| formula | space group | case | theory | remark | result |
|---|---|---|---|---|---|
| forsterite (Mg2SiO4) | - | lithium-for-magnesium substitution, site at 0 0 0, multiplicity 4, Wyckoff letter a | DD-RSH-CAM | further charges may be stable | trap level E_t − E_v (0/1-) 2.76 eV; trap depth E_c − E_t (0/1-) 6.35 eV |
| BaFe2Se3 | Pmc21 | (010) face, Se termination above Se and 2 Fe | r2SCAN+rVV10 | - | specific surface energy 0.59 J/m2 |
| GdCuO2 | R-3m | (01-12) face, O termination above GdCu, from the bulk band edges | r2SCAN | - | IP 4.70 eV |
| Ag2In2Te3S | C2 | tin-for-indium substitution | DD-RSH-CAM | - | trap level E_t − E_v (1+/0) 1.14 eV; trap depth E_c − E_t (1+/0) 0.18 eV; trap level E_t − E_v (0/1-) 1.24 eV; trap depth E_c − E_t (0/1-) 0.08 eV |
| Li8TaNb7O24 | R3 | manganese-for-lithium substitution, 3a site at x = 0, y = 0, z = 0.5, growth conditions giving the lowest defect formation energy | r2SCAN with HSE06 band edges | further charges may be stable | energy of formation for net charge +6 with the electron chemical potential at the VBM -10.79 eV; energy of formation for net charge +5 with the electron chemical potential at the VBM -10.74 eV; energy of formation for net charge +4 with the electron chemical potential at the VBM -10.18 eV; energy of formation for net charge +3 with the electron chemical potential at the VBM -9.62 eV; energy of formation for net charge +2 with the electron chemical potential at the VBM -6.82 eV; energy of formation for net charge +1 with the electron chemical potential at the VBM -3.85 eV |
| Bi2Se2S | Pnma | lead-for-bismuth substitution, Wyckoff 4c, x = 0.01, y = 0.25, z = 0.17, in the chemical potential limit that most favors the defect | r2SCAN+rVV10 with HSE06 band edges | - | energy of formation for net charge +2 with the electron chemical potential at the VBM 0.39 eV; energy of formation for net charge +1 with the electron chemical potential at the VBM 0.37 eV; energy of formation for net charge 0 with the electron chemical potential at the VBM 0.92 eV; energy of formation for net charge -1 with the electron chemical potential at the VBM 0.94 eV |
| Hf2RhIrAs2 | Pm | Ge on As's site, site 1b at 0.62 0.5 0.38 | r2SCAN with HSE06 band edges | - | trap level E_t − E_v (0/1-) 0.01 eV; trap depth E_c − E_t (0/1-) 0.55 eV |
| α-LiAlSi2O6 | - | - | r2SCAN with HSE06 band edges | only lower bounds | p-type Fermi-level pinning energy relative to the valence band maximum 1.33 eV |
| WFeB | Pnma | (100) surface, ending in B over Fe | r2SCAN | - | shift of the outer B atoms toward the vacuum, relative to the slab midplane -0.28 Å |
| Mn0.367Al0.633As | F-43m | disordered solid solution | r2SCAN | - | E_mix 38.1 meV atom⁻¹; ΔH_mix/[x(1 − x)] 0.329 eV per shared site; net spin magnetization 0.73 μB/atom; ρ_calc 4.03 g/cc; relative volume of mixing ΔV_mix/V_Vegard 0.1 % |
| Cu2ZrTe2Se | C2/m | (100) face, Cu termination above TeSe, from the bulk band edges | HSE06 | - | EA 4.13 eV |
| enargite (Cu3AsS4) | - | sulfur-on-arsenic antisite, at the defect's most favorable μ limit | r2SCAN with HSE06 band edges | further charges may be stable | defect formation energy E^f for a mid-gap Fermi level 1.44 eV |